First-principles data

r²SCAN+U gives Fr2RbCrF6 [Fm-3m] an atomic volume of 20 A^3/atom.

r²SCAN predicts that Tl<sub>2</sub>RuBr<sub>2</sub>F<sub>4</sub> [P-1] has an atomic volume of 24 A^3/atom.

r²SCAN predicts that Zr<sub>2</sub>Pt<sub>2</sub>In [P4<sub>2</sub>/mnm] has an atomic volume of 19 A^3/atom.

r²SCAN+rVV10 predicts that PrGdH<sub>2</sub>Br<sub>4</sub> [P-6m2] has an atomic volume of 24 A^3/atom.

r²SCAN gives SrPbGa<sub>4</sub>O<sub>8</sub> [Imm2] an atomic volume of 14 A^3/atom.

r²SCAN gives Ni<sub>3</sub>Pd<sub>2</sub> [R-3m] an atomic volume of 13 A^3/atom.

r²SCAN predicts that Y3RhIr2Zn2In [Amm2] has an atomic volume of 20 A^3/atom.

r²SCAN gives Lu<sub>2</sub>CH<sub>2</sub> [P-3m1] an atomic volume of 12 A^3/atom.

r²SCAN+rVV10 gives CsBaLaCl<sub>6</sub> [P-31c] an atomic volume of 39 A^3/atom.

r²SCAN predicts that LiEu<sub>2</sub>H<sub>4</sub> [I4/mmm] has an atomic volume of 13 A^3/atom.

r²SCAN+U gives Mg3Cr4(PO4)6 [P-1] an atomic volume of 11 A^3/atom.

r²SCAN gives Na<sub>3</sub>In<sub>3</sub>OsO<sub>8</sub> [R-3m] an atomic volume of 13 A^3/atom.